Simulation summary

According to HSE, the (101) surface plane of Co$_3$Si (space group No. 140) (4.0 Å film) has a density of states N(E) averaged over approximately E$_F$ ± 0.2 eV of 0.218 states/eV per atom, a spin polarisation in the vicinity of the Fermi level of 13.24 % and a largest atomic spin magnetic moment of 1.984 Bohr magnetons.
At the r²SCAN level, a fluorine substitutional on boron (F$_{B}$) in ditungsten boride (space group No. 140) (1 in 8) shows a cell parameter a of 5.566 angstrom, a unit-cell edge length c of 4.813 angstrom, a mean dopant-site bond length (CN = 10) of 2.458 angstrom and a relative change in mean atomic volume of 1.307 %.
At the GGA-PBEsol level, HfZrAg (space group I4mm) shows a formation enthalpy of -0.13 eV atom⁻¹.
According to SevenNet-0 (machine-learned potential), a niobium substitutional on titanium (Nb$_{Ti}$) in TiRh$_3$In$_2$ (space group No. 123) (1 in 4) has a ΔE$_{sub}$ of 1.24 eV.